An ordered monolayer of the phosphonic acid C12H27O3P (R-PO(OH)2 → RPO3H* + H*, R = dodecyl, H* on a surface anion) on clean rutile GeO2 (110) surface (2.8 molecules/nm², 1 per cell) was studied in BEEF-vdW on rev-vdW-DF2 geometries (remark: this kind of calculation missed its lab check; sensitive to the slab's thickness; such changes were mostly too negative), where its Φ_coated − Φ_uncoated (step in E_vac at zero band bending) equals -2.33 eV. the conversion of Rh(acac)(CO) to RhH(acac)(SH)(CO) by vapor-phase oxidative addition of H2S (acac: acetylacetonate) was studied in transition-state theory with Eckart tunneling on PW6B95-D3(BJ)//ωB97X-D3(BJ) (remark: the same calculation in ωB97M-V missed its lab check on rates; in ωB97M-V at 300 °C it's limited by collisions, so only an upper bound; overstated, as the saddle lies below the reactants; may be far slower at low pressure), where its log10 of the high-pressure-limit rate constant (cm³ molecule⁻¹ s⁻¹) at 100 °C equals -9.4, its log10 of the high-pressure-limit rate constant (cm³ molecule⁻¹ s⁻¹) at 200 °C equals -9.3, its log10 of the high-pressure-limit rate constant (cm³ molecule⁻¹ s⁻¹) at 300 °C equals -9.3 and its log10 of the high-pressure-limit rate constant (cm³ molecule⁻¹ s⁻¹) at 400 °C equals -9.3.